DFT results

Q: What does PBEsol give for platinum-site palladium in intermetallic RhPt$_{3}$ in Pm-3m (8.33% Pd-doped)?
A: The density of electronic states g(E) within roughly 0.4 eV on either side of the Fermi level is 1.602 states/eV per atom.